Computed values

| formula | symmetry | theory | remark | ΔE_mix vs. I4mm CsRbGeBr₄ and I4mm CsRbGeCl₄ [meV atom⁻¹] |
|---|---|---|---|---|
| RbCsGeBrCl₃ | Imm2, No. 44 | PET-MAD-S 1.6 (machine-learned potential) | doubtful: the cell and its end members may not have kept one structure | 14.24 |